DFT results

HSE06 run on rhombohedral scandium carbodiimide [R-3c] finished: formation energy = -0.78 eV/atom
r²SCAN+rVV10 run on monoclinic Ta2TeSe2 [P2_1/m] finished: formation energy = -0.73 eV/atom
r²SCANh run on triclinic PbBe8Ge7As4P12 [P1] finished: formation energy = -0.29 eV/atom
r²SCAN run on tetragonal SnPd5P [P4/mmm] finished: formation energy = -0.55 eV/atom
r²SCAN run on orthorhombic Ta16HfAl7O48 [Fmmm] finished: formation energy = -3.07 eV/atom
r²SCAN run on SrRh3Zn2 [P6/mmm] finished: formation energy = -0.39 eV/atom
r²SCAN+D4 run on tetragonal BiNdO2Br2 [P4mm] finished: formation energy = -2.24 eV/atom
r²SCAN run on tetragonal Pt5MgP [P4/mmm] finished: formation energy = -0.64 eV/atom